Compound & Symmetry & Case & Functional & Result \\
\hline
trigonal Pb$_{3}$P$_{2}$Se$_{6}$ & No. 147 & +1% uniaxial strain parallel to [1-100] & SCAN0 & theoretical lowest direct bandgap 2.662 eV \\
Zn3Al2O6 & R3m & - & TPSSh & theoretical lowest direct bandgap 2.706 eV \\
rhombohedral ordered Zr$_{0.5}$Ti$_{0.5}$PdSi & No. 160 & - & PBEsol & theoretical lowest direct bandgap 1.203 eV \\
tetragonal Ba$_{2}$Ag$_{2}$ZnO$_{2}$Te$_{2}$ & No. 139 & - & HSE06 & theoretical lowest direct bandgap 0.849 eV \\
Lu2Pt2O7 & Fd-3m & - & HSE06 & theoretical lowest direct bandgap 3.797 eV; optical transition energy (median) 7.681 eV \\
ScGeBiTe$_{4}$ & - & freestanding sheet, biaxial strain ε$_{∥}$ = +3% & GW (G0W0 from PBEsol) & theoretical lowest direct bandgap 1.204 eV \\
cubic LiTiIrSn & No. 216 & - & HSE06 & theoretical lowest direct bandgap 2.242 eV; hole eff. mass (directional harmonic avg.) 0.684 m₀; Hill-averaged shear modulus G$_{H}$ 81.00 GPa; E$_{VRH}$ 208.8 GPa; elastic stiffness coefficient c$_{11}$ 236.9 GPa; elastic stiffness coefficient c$_{12}$ 128.7 GPa \\
rhombohedral perovskite BiAlO$_{3}$ & - & +0.5% biaxial strain parallel to (11-20) & DD-r²SCANH & theoretical lowest direct bandgap 4.855 eV \\